{"compound": "In3GaAl3N7", "space_group": "Cm", "system": "neutral N interstitial, 42-atom cell, from the pure elements", "method": "MS0", "remark": "doubtful: it includes the strain energy of another functional's geometry", "ΔEf [eV]": 3.61}
{"compound": "ScMnAlS4", "space_group": "Imma", "system": "neutral Sc-on-Mn antisite defect (Sc_Mn), supercell size: 28 atoms, reference: pure elements", "method": "r²SCAN+rVV10", "ΔEf [eV]": -2.54}
{"compound": "InSbSSe2", "system": "neutral Se monovacancy (V_Se) (next to 3 Sb) in a sheet, supercell size: 35 atoms, reference: pure elements", "method": "SCAN+rVV10", "remark": "doubtful: it includes the strain energy of another functional's geometry", "ΔEf [eV]": 1.66}
{"compound": "Sr3BiO6", "space_group": "R-3", "system": "neutral Sr-on-Bi antisite defect (Sr_Bi) (site 2 of 2), supercell size: 40 atoms, reference: pure elements", "method": "GGA-PBEsol", "ΔEf [eV]": 2.63}
{"compound": "Sc5Co2Au", "space_group": "Fmmm", "system": "neutral Co-on-Au antisite defect (Co_Au), supercell size: 32 atoms, reference: pure elements", "method": "HSE", "remark": "doubtful: it includes the strain energy of another functional's geometry", "ΔEf [eV]": 2.11}
{"compound": "MgAu5Al", "space_group": "P4/mmm", "system": "neutral Au-on-Mg antisite defect (Au_Mg), supercell size: 28 atoms, reference: pure elements", "method": "PET-OMat-S (machine-learned potential)", "ΔEf [eV]": 1.63}
{"compound": "Ir2Rh3", "space_group": "P-1", "system": "neutral Rh monovacancy (V_Rh) (site 1 of 3), Rh-rich limit, 30-atom supercell", "method": "PET-OMat-S (machine-learned potential)", "ΔEf [eV]": 1.87}
{"compound": "W4STe7", "space_group": "Pm", "system": "neutral W monovacancy (V_W) (site 3 of 4), supercell size: 24 atoms, reference: pure elements", "method": "rVV10", "ΔEf [eV]": 2.13}
{"compound": "RbAgBr3", "space_group": "I4/m", "system": "neutral Br vacancy (4-fold site), 30-atom cell, from the pure elements", "method": "TM", "remark": "doubtful: it includes the strain energy of another functional's geometry", "ΔEf [eV]": 1.13}
{"compound": "NbVI6", "space_group": "P-31m", "system": "neutral V-on-I antisite, 24-atom cell, from the pure elements", "method": "MACE-MPA-0+D3(BJ) (machine-learned potential)", "ΔEf [eV]": 3.96}
{"compound": "FeAl5", "space_group": "P21/m", "system": "neutral Fe interstitial, 36-atom cell, Fe-rich", "method": "revTPSS", "remark": "doubtful: it includes the strain energy of another functional's geometry", "ΔEf [eV]": 0.79}
{"compound": "BaSr3S4", "space_group": "Cmmm", "system": "neutral Ba-on-Sr antisite defect (Ba_Sr) (site 2 of 2), supercell size: 48 atoms, reference: pure elements", "method": "HSE", "remark": "doubtful: it includes the strain energy of another functional's geometry", "ΔEf [eV]": 0.03}